Calculated properties

At the r2SCAN+rVV10 level, the Ir(001)/P4mm-PbZr0.5Ti0.5O3(001)/Ir(001) junction in short circuit (17 cation planes thick, ending in (Zr,Ti)O2, ordered alloy, fcc Ir strained to fit the film, abrupt single-domain model, at the interface that the polarization points toward) (remark: not checked against measurements) shows an areal density of contacts from the film's Zr to the electrode's Ir of 15.7 per nm², a shortest length of contacts from the film's Zr to the electrode's Ir of 2.79 Å and a mean length of contacts from the film's Zr to the electrode's Ir of 2.99 Å.